First-principles data

When Tm2BeB3C2 (Pmc21) is calculated with PBEsol, the f → unoccupied band transition energy within Hubbard-I is 4.4 eV.

We ran PBEsol on Li3Sm3Te2O12 (Ia-3d, no. 230) and found that its f → unoccupied band transition energy within Hubbard-I is 6.7 eV.